{"formula": "Ca3Mg5S8", "sg": "R-3m", "xc": "DFT-r2SCAN", "E_b (hydrogenic donor) [meV]": 24.8, "orbit radius of a donor electron in the hydrogenic model [angstrom]": 19.7, "static relative permittivity ε_r screening a point charge": 14.6}
{"formula": "Mn8CoNiPt6", "sg": "Cmmm", "case": "(111) surface", "xc": "DFT-r2SCAN", "surface energy γ [J m-2]": 1.77}
{"formula": "trigonal AlVB3", "sg": "P-3m1", "xc": "DFT-r2SCAN", "K_0 [GPa]": 166}
{"formula": "hexagonal InHf2", "sg": "P6_3/mmc", "xc": "DFT-r2SCAN", "theoretical density [g/cm^3]": 11.45, "atomisation energy per atom [eV/atom]": 5.22, "density of states at the Fermi level [per eV per atom]": 0.554}
{"formula": "monoclinic Co48Si23C", "sg": "Pm", "xc": "DFT-r2SCAN", "cell volume per atom [A^3/atom]": 10.4}
{"formula": "Pt3CuSn4", "sg": "P-3m1", "xc": "DFT-r2SCAN", "K_0 [GPa]": 126}
{"formula": "triclinic Al7Ag15GdLiB8O32", "sg": "P1", "xc": "DFT-HSE06", "calculated energy gap [eV]": 2.28}
{"formula": "CoIrGa2", "sg": "Fm-3m", "xc": "DFT-r2SCAN", "cell volume per atom [A^3/atom]": 13.0}